First-principles data

With r2SCAN, we obtain for Br substituting for S (site 3 of 8) in Mg2HgZn5S8 (P3m1) (1 in 24) a lattice constant a of 3.925 Å, a c lattice constant of 25.84 Å, a ⟨dNN⟩ (dopant site, 4-fold coordination) of 2.709 Å and a relative change in mean atomic volume of 2.321 %.

With PET-OMat-S (machine-learned potential), we obtain for the (110) surface of Mg5Rh4In (P4/mmm) (6.6 Å film) a surface energy γ of 1.27 J m⁻².

With PBEsol+D3(BJ), we obtain for Au_Cu (5-fold site) in Sr2MgCu3As4 (C222) (1-in-9 replacement) a density of states N(E) averaged over approximately EF ± 0.4 eV of 0.167 states/eV per atom.

With r2SCAN, we obtain for V_Sb⁰ (site 2 of 3) in Ga6PAs2Sb3 (Cm) (36-atom host supercell) an avg. 1NN radial relaxation around the defect (+ outward, − inward) of -0.201 Å and a displacement d_max of the most displaced host atom of 0.673 Å.

Calculations on the (001) facet of Pt8Te (I4/mmm) (thickness t = 5.9 Å) with r2SCAN yield a surface energy γ of 1.60 J m⁻².

With HISS, we obtain for the (11-20) facet of RbLi2BiCl6 (R-3) (thickness t = 9.9 Å) (remark: doubtful: it includes the strain energy of another functional's geometry) a surface energy γ of 0.16 J m⁻².

Calculations on the (10-11) facet of Ta3C2 (R-3c) (thickness t = 9.0 Å) with HSE03 yield an electron work function of 3.60 eV.

Calculations on ordered FeSi3.5Ge0.5As1.5P2.5 (P1) with PBEsol yield an E_f of -0.26 eV per atom.

With r2SCAN, we obtain for V_Tl⁰ (site 1 of 2) in RbTlBr3 (R-3) (40-atom supercell, referenced to the pure elements) an E_form of 2.15 eV.

With PBEsol, we obtain for Ti_Mg in spinel Mg2VO4 (1-in-8 replacement) a lattice constant a of 8.348 Å, a ⟨dNN⟩ (dopant site, 6-fold coordination) of 2.000 Å and a relative change in mean atomic volume of 0.726 %.

Calculations on ordered InP0.5As0.5 (P-6m2) with HSEsol yield a density of states N(E) averaged over approximately EF ± 0.2 eV of 0.275 states/eV per atom and an avg. Fermi velocity vF of 8.663 10⁵ m/s.

With HSE06, we obtain for the (100) facet of VSiSb (P4/nmm) (thickness t = 5.3 Å) a calculated band gap Eg of 0.00 eV.

Calculations on the (11-20) surface of La2Rh (R-3m) (6.4 Å film) with optPBE-vdW yield an electron work function of 3.07 eV.

Calculations on Sn_Ga (site 1 of 3) in ordered In0.25Ga0.75Te (P63mc) (1-in-18 replacement) with rVV10 yield a density of states N(E) averaged over approximately EF ± 0.4 eV of 0.095 states/eV per atom.

Calculations on Al_As⁰ (next to 1 Al and 3 B) in GaAl2BAs4 (R3m) (32-atom host supercell) with r2SCAN yield an avg. 1NN radial relaxation around the defect (+ outward, − inward) of 0.055 Å and a displacement d_max of the most displaced host atom of 0.070 Å.

Calculations on Hg4SiSe6 (Cc) with HSE06 yield a calculated maximum bandgap in the neighbourhood of the Fermi energy of 0.750 eV and a calculated energy gap between occupied and unoccupied states of 0.750 eV.

Calculations on SrV3O8 (C2/m) with PBEsol yield a bulk elastic modulus of 63 GPa.

Calculations on a (001) film of RhPt2 (about 12 Å thick, with Ni for the outermost Pt) with LDA yield a net spin moment of 0.26 Bohr magnetons per atom.

Calculations on Ba7Sb4O (C2/m) with PBEsol yield a speed of sound (shear waves, polycrystal) of 1.525 km/s and a θD from the mean sound velocity of 147.2 K.

With PBEsol, we obtain for the (110) facet of TiIrCuAl (F-43m) (thickness t = 4.3 Å) a density of states N(E) averaged over approximately EF ± 0.2 eV of 1.291 states/eV per atom.

Calculations on Ga_Si in Sr2AgGeSi2 (Fmmm) (1-in-8 replacement) with r2SCAN yield a density of states N(E) averaged over approximately EF ± 0.4 eV of 0.244 states/eV per atom.

With HSE06, we obtain for V_Pd⁰ (8-fold site) in Ca3HfPd4 (P4/mmm) (32-atom supercell, referenced to the pure elements) (remark: doubtful: it includes the strain energy of another functional's geometry) an E_form of 1.36 eV.

Calculations on a neutral Au-on-Zr antisite in Zr3Rh2AuAl3 (P-62m) (27-atom cell, from the pure elements) with PET-OMAD-S (machine-learned potential) yield an E_form of 1.48 eV.

With mBEEF, we obtain for a sheet of Li2TeI6 an E_vac − E_CBM of 4.42 eV.